Compound, Space group, Functional, Result, observed
BiMgSbO6, P42nm, HSE06 hybrid DFT, calculated least direct gap 1.78 eV; calculated band gap with spin-orbit coupling 1.82 eV, -
O4SiZn2-III, No. 62, HSE06 hybrid DFT, calculated least direct gap 4.71 eV, "O4SiZn2 (willemite, R-3): band gap = 5.4 eV"
ordered KSn0.5Si1.5As3, No. 15, r2SCAN meta-GGA, calculated least direct gap 1.25 eV, -
AgIn2La3Se8, No. 36, HSE06 hybrid DFT, calculated least direct gap 1.78 eV, -
GaO4Ru, No. 65, HSE06 hybrid DFT, calculated least direct gap 1.28 eV, -
Be5SeS4, I-4m2, r2SCAN meta-GGA, calculated least direct gap 3.48 eV, -
Fe2O3, No. 12, HSE06 hybrid DFT, calculated least direct gap 3.57 eV; density 4.49 g/cm³; energy above competing phases 25 meV/atom, "Fe2O3 (corundum, R-3c): smallest direct gap = 2.58 eV (photoelectrochemical spectral response); Fe2O3 (hexagonal, R-3c): density = 5.25 g/cm³ (298 K)"
AlLaO6SiSr, No. 216, HSE06 hybrid DFT, calculated least direct gap 5.93 eV, -
AsCaO5V, No. 4, HSE06 hybrid DFT, calculated least direct gap 2.33 eV, -
AsCsTe, No. 114, HSE06 hybrid DFT, calculated least direct gap 2.37 eV, -
ordered W0.5Mo0.5Te0.5Se1.5, No. 31, HSE06 hybrid DFT, calculated least direct gap 1.47 eV, -
HfOS, No. 62, HSE06 hybrid DFT, calculated least direct gap 3.43 eV, -